Ru2Ir5 (R-3m) / r2SCAN meta-GGA / heat of formation: 0.03 eV/atom
hexagonal InErO3 / r2SCAN meta-GGA / heat of formation: -2.90 eV/atom